Simulation summary

Q: What does r²SCAN+U and HSE06 give for MnO11P4 (space group P21/c)?
A: The highest polar longitudinal optical phonon frequency is 1406 cm^-1.

Q: What does r²SCAN+rVV10 give for Au2F8Sb (space group C2/m)?
A: The centroid of the Au-projected phonon DOS is 104 cm^-1, the centroid of the Sb-projected phonon DOS is 241 cm^-1 and the centroid of the F-projected phonon DOS is 313 cm^-1.